Computed values

orthorhombic CaLaTc4Si4 in #65
functional: r2SCAN
mean atomic volume: 17.9 Å3/atom

tetragonal LiMg4InSn in #123
functional: PBEsol
mean atomic volume: 22.8 Å3/atom

orthorhombic ZrNiSb in #62
functional: r2SCAN
mean atomic volume: 17.8 Å3/atom

monoclinic BaPbW2O8 in #3
functional: r2SCAN
mean atomic volume: 15.9 Å3/atom